Simulation summary

We ran DFT-r2SCAN on Ba5Pt2Au5 (space group No. 12) and found that its electric field gradient V_zz at Pt is 24.5 ×10²¹ V/m² and its asymmetry parameter of the electric field gradient at Pt is 0.08.
When Fe2Pt (space group No. 141) is calculated with DFT-r2SCAN, the electric field gradient V_zz at Pt is -1.07 ×10²¹ V/m² and the asymmetry parameter of the electric field gradient at Pt is 0.54.